Computed values

Sr$_2$Bi$_2$S$_5$ in P-3m1 by r2SCAN+rVV10 => net spin moment 0.00 Bohr magnetons per atom
Gd$_3$FeO$_6$ in Cmc2$_1$ by r2SCAN+U (remark: the magnetic order is undecided) => net spin moment 0.90 Bohr magnetons per atom
NdPt$_3$Cu$_2$ in P6/mmm by r²SCAN (remark: 4f moments left out) => net spin moment 0.00 Bohr magnetons per atom
Li$_4$SrN$_2$ in I4$_1$/amd by r²SCAN => net spin moment 0.00 Bohr magnetons per atom
Mo$_9$Ni$_7$P$_6$ in P-1 by r²SCAN => net spin moment 0.00 Bohr magnetons per atom
FePd7 in I4/mmm by r²SCAN => net spin moment 0.72 Bohr magnetons per atom
Ca$_2$CuGe$_2$ in C2/m by r²SCAN => net spin moment 0.00 Bohr magnetons per atom
CdBe$_2$Te$_3$ in Cc by r2SCAN+rVV10 => net spin moment 0.00 Bohr magnetons per atom
TmIrO$_4$ in P2/c by r²SCAN (remark: 4f moments left out) => net spin moment 0.00 Bohr magnetons per atom
Mg3BN3 in P63/mmc by r²SCAN => net spin moment 0.00 Bohr magnetons per atom
Mg$_8$HgZn$_3$Te$_{12}$ in P1 by r2SCAN+rVV10 => net spin moment 0.00 Bohr magnetons per atom
Sc2Ni3Ru in P63/mmc by r²SCAN (remark: the magnetic order is undecided) => net spin moment 0.08 Bohr magnetons per atom
Na2SnSe3 in P21/c by r²SCAN => net spin moment 0.00 Bohr magnetons per atom
Ca$_3$GeO in Pnma by HSE06 => net spin moment 0.00 Bohr magnetons per atom
Mg$_4$Rh$_3$Zn in I4/mmm by r²SCAN => net spin moment 0.00 Bohr magnetons per atom
InClF2 in Imma by r2SCAN+rVV10 => net spin moment 0.00 Bohr magnetons per atom
ZrTi$_2$Ga$_4$ in I4/mmm by r²SCAN => net spin moment 0.00 Bohr magnetons per atom
Y$_2$GaS in Cmcm by r2SCAN+rVV10 => net spin moment 0.00 Bohr magnetons per atom
MgPd$_6$Sn in P4/mmm by r²SCAN => net spin moment 0.00 Bohr magnetons per atom
4Hb-TaS$_2$ by r²SCAN => net spin moment 0.00 Bohr magnetons per atom
SiAs in P-3m1 by r2SCAN+D4 => net spin moment 0.00 Bohr magnetons per atom
Na$_4$SiSe$_4$ in Pnma by r2SCAN+rVV10 => net spin moment 0.00 Bohr magnetons per atom
monoclinic Ag$_2$CO$_3$ by r2SCAN+rVV10 => net spin moment 0.00 Bohr magnetons per atom
Nb$_5$Ge$_3$ in I4/mcm by r2SCAN+rVV10 => net spin moment 0.00 Bohr magnetons per atom
SmOI in P4/nmm by HSE06+D3 (remark: 4f moments left out) => net spin moment 0.00 Bohr magnetons per atom
CdAlBiTe in R3m by r²SCAN => net spin moment 0.00 Bohr magnetons per atom
LiHoS$_2$ in R-3m by r2SCAN+rVV10 (remark: 4f moments left out) => net spin moment 0.00 Bohr magnetons per atom
KMgSb in P4/nmm by r²SCAN => net spin moment 0.00 Bohr magnetons per atom
UO3 in Pm-3m by r2SCAN+U => net spin moment 0.00 Bohr magnetons per atom
Sr$_{24}$CoIr$_7$O$_{48}$ in P-1 by r²SCAN (remark: the magnetic order is undecided) => net spin moment 0.01 Bohr magnetons per atom
Li$_2$PtO$_2$ in Immm by r²SCAN => net spin moment 0.00 Bohr magnetons per atom
Ag$_3$NbSe$_4$ in P-43m by r²SCAN => net spin moment 0.00 Bohr magnetons per atom